{"formula": "intermetallic NiCu6Zn", "sg": "P4/mmm", "case": "neutral interstitial H atom (H_i), 32-atom cell, from the pure elements", "xc": "r2SCAN", "E_f [eV]": 0.32}
{"formula": "ordered Ta0.75Nb0.25W2", "sg": "P3m1", "case": "neutral vacant W site (Va_W) (site 1 of 8), 36-atom cell, from the pure elements", "xc": "r2SCAN", "E_f [eV]": 4.24}
{"formula": "intermetallic Ti3MnRh2", "sg": "P4/mmm", "case": "neutral vacant Mn site (Va_Mn), 24-atom cell, from the pure elements", "xc": "r2SCAN", "E_f [eV]": 1.61}
{"formula": "Ga2PAs", "sg": "Pmc21", "case": "neutral P vacancy (site 1 of 2), 32-atom cell, from the pure elements", "xc": "PBEsol", "E_f [eV]": 3.05}